DFT results

Ta3Ir in Pm-3n, #223 / DFT-PBEsol / near-Fermi-level density of states (DOS, window half-width ≈ 0.2 eV) 0.442 states/eV per atom / isotropic shear modulus μ (Hill approximation) 131.2 GPa / VRH Young's modulus 337.4 GPa / C11 524.3 GPa / C12 131.1 GPa / C44 99.57 GPa
InZrTe in P4/nmm, #129 / AM05 / near-Fermi-level density of states (DOS, window half-width ≈ 0.2 eV) 0.554 states/eV per atom
BaNiGa2 in R-3m, #166, on the lattice of BaIrGa2 / DFT-r2SCAN / near-Fermi-level density of states (DOS, window half-width ≈ 0.2 eV) 0.773 states/eV per atom / average electron speed at the Fermi level 4.167 10⁵ m/s / intraband plasma frequency ω_p (isotropic average) 4.458 eV / free-carrier plasma energy in the ab plane 5.131 eV / Drude ħω_p (c-axis component) 2.641 eV / ρ_0λ averaged over transport directions 13.06 10⁻¹⁶ Ω m²
Hf3NbN4 in P-6m2, #187 / DFT-r2SCAN / near-Fermi-level density of states (DOS, window half-width ≈ 0.2 eV) 0.345 states/eV per atom
TaCu2Al in P4mm, #99 / DFT (LDA) / near-Fermi-level density of states (DOS, window half-width ≈ 0.2 eV) 0.376 states/eV per atom / average electron speed at the Fermi level 5.804 10⁵ m/s
RhPdZnAl in P4mm, +3% uniaxial strain along [110], other dimensions held / DFT-PBEsol / near-Fermi-level density of states (DOS, window half-width ≈ 0.2 eV) 0.300 states/eV per atom / average electron speed at the Fermi level 6.041 10⁵ m/s / strain-induced change in total energy 11.16 meV atom⁻¹ / applied uniaxial stress (σ > 0 for tension) 8.457 GPa
Pt2B in Pnnm, #58 / r²SCAN+SOC / near-Fermi-level density of states (DOS, window half-width ≈ 0.2 eV) 0.242 states/eV per atom
Ti2Zn in P-62m, on the lattice of Ti2Al / DFT-r2SCAN / near-Fermi-level density of states (DOS, window half-width ≈ 0.2 eV) 1.392 states/eV per atom / intraband plasma frequency ω_p (isotropic average) 2.398 eV / free-carrier plasma energy in the ab plane 2.417 eV / Drude ħω_p (c-axis component) 2.359 eV / ρ_0λ averaged over transport directions 16.09 10⁻¹⁶ Ω m² / ab-plane ρ × λ 16.85 10⁻¹⁶ Ω m²
ScAuAg in I4mm, #107, +2% uniaxial strain along [110], other dimensions held / DFT-r2SCAN / near-Fermi-level density of states (DOS, window half-width ≈ 0.2 eV) 0.359 states/eV per atom / average electron speed at the Fermi level 5.688 10⁵ m/s / strain-induced change in total energy 4.573 meV atom⁻¹ / applied uniaxial stress (σ > 0 for tension) 3.929 GPa
Hf2TiRh3 in P4/mmm, #123 / HISS / near-Fermi-level density of states (DOS, window half-width ≈ 0.2 eV) 0.634 states/eV per atom
LaAuInGe2 in I-4m2, #119, on the lattice of LaAuAgGe2 / r²SCAN+D3(BJ)-ATM / near-Fermi-level density of states (DOS, window half-width ≈ 0.2 eV) 0.434 states/eV per atom
TaWSe2Te2 in P3m1, #156 / DFT (LDA) / near-Fermi-level density of states (DOS, window half-width ≈ 0.2 eV) 0.512 states/eV per atom
InMg5 in P4/mmm, #123 / BEEF-vdW / near-Fermi-level density of states (DOS, window half-width ≈ 0.2 eV) 0.431 states/eV per atom
Hf2MoIn in P4/mmm, #123 / DFT-r2SCAN / near-Fermi-level density of states (DOS, window half-width ≈ 0.2 eV) 0.505 states/eV per atom / average electron speed at the Fermi level 4.443 10⁵ m/s
Y3AsTe2 in P-3m1, +1.5% biaxial strain in the (0001) plane, other dimensions held / DFT-HSE06 / near-Fermi-level density of states (DOS, window half-width ≈ 0.2 eV) 0.404 states/eV per atom / strain-induced change in total energy 5.869 meV atom⁻¹ / mean in-plane stress σ_∥ (positive = tensile) 2.198 GPa
CrAl in Pm-3m / DFT-HSE06 (remark: not the ground state) / near-Fermi-level density of states (DOS, window half-width ≈ 0.2 eV) 0.291 states/eV per atom / spin polarisation near the Fermi level 0.97 % / largest atomic spin magnetic moment 3.145 μB
Ti2Co3Al in R-3m / DFT-HSE06 / near-Fermi-level density of states (DOS, window half-width ≈ 0.2 eV) 0.469 states/eV per atom / isotropic shear modulus μ (Hill approximation) 91.68 GPa / VRH Young's modulus 236.8 GPa / C11 337.9 GPa / C12 60.32 GPa / C13 141.7 GPa
HgZnPb2Bi4 in I-4, #82 / DFT-PBEsol / near-Fermi-level density of states (DOS, window half-width ≈ 0.2 eV) 0.238 states/eV per atom
V7Re in I4/mmm, #139 / DFT-PBEsol / near-Fermi-level density of states (DOS, window half-width ≈ 0.2 eV) 1.350 states/eV per atom / isotropic shear modulus μ (Hill approximation) 48.65 GPa / VRH Young's modulus 136.0 GPa / C11 283.3 GPa / C12 220.2 GPa / C13 163.8 GPa
Ga3PSb2 in P3m1 / OFR2 / near-Fermi-level density of states (DOS, window half-width ≈ 0.2 eV) 0.039 states/eV per atom
AlSc2Zr in P4/mmm, #123 / DFT (LDA) / near-Fermi-level density of states (DOS, window half-width ≈ 0.2 eV) 0.976 states/eV per atom / average electron speed at the Fermi level 2.778 10⁵ m/s
ordered Ge1.5Si1.5C in R3m, #160 / DFT-PBEsol / near-Fermi-level density of states (DOS, window half-width ≈ 0.2 eV) 0.172 states/eV per atom
Cu4S3O in I-42m, #121, at 2.5 GPa / DFT-r2SCAN / near-Fermi-level density of states (DOS, window half-width ≈ 0.2 eV) 0.414 states/eV per atom
LuCoC2 in Amm2, #38, +0.75% shear strain between [001] and [010] / DFT-r2SCAN / near-Fermi-level density of states (DOS, window half-width ≈ 0.2 eV) 0.364 states/eV per atom / strain-induced change in total energy 0.301 meV atom⁻¹ / tangential stress 1.135 GPa
SrMg2InGe in I4mm, #107 / DFT-PBEsol / near-Fermi-level density of states (DOS, window half-width ≈ 0.2 eV) 0.277 states/eV per atom / isotropic shear modulus μ (Hill approximation) 31.42 GPa / VRH Young's modulus 76.08 GPa / C11 75.13 GPa / C12 27.21 GPa / C13 25.20 GPa
Ni2B in I4/mcm, at 3 GPa / DFT-r2SCAN / near-Fermi-level density of states (DOS, window half-width ≈ 0.2 eV) 0.573 states/eV per atom
Ta2CN in P3m1 / MGGAC / near-Fermi-level density of states (DOS, window half-width ≈ 0.2 eV) 0.532 states/eV per atom / average electron speed at the Fermi level 3.617 10⁵ m/s
YScGa2N4 in P4/mmm / vdW-DF3-opt1 / near-Fermi-level density of states (DOS, window half-width ≈ 0.2 eV) 0.126 states/eV per atom
Al5N2P2Sb in R3m, #160, +2.25% uniaxial strain along [11-20] / HSE12s / near-Fermi-level density of states (DOS, window half-width ≈ 0.2 eV) 0.134 states/eV per atom
YAuC2 in Amm2, #38 / DFT-PBEsol (remark: doubtful: it relaxed to a cell whose proportions differ from the given one's by over 8%) / near-Fermi-level density of states (DOS, window half-width ≈ 0.2 eV) 0.257 states/eV per atom / average electron speed at the Fermi level 4.932 10⁵ m/s / intraband plasma frequency ω_p (isotropic average) 3.731 eV / ρ_0λ averaged over transport directions 19.93 10⁻¹⁶ Ω m²
MgLaCu2 in Fm-3m, #225 / DFT (LDA) / near-Fermi-level density of states (DOS, window half-width ≈ 0.2 eV) 0.771 states/eV per atom / average electron speed at the Fermi level 4.140 10⁵ m/s
SnV3C2Ge2 in Pmm2, #25 / SOGGA / near-Fermi-level density of states (DOS, window half-width ≈ 0.2 eV) 0.818 states/eV per atom / spin polarisation near the Fermi level 3.53 % / largest atomic spin magnetic moment 1.024 μB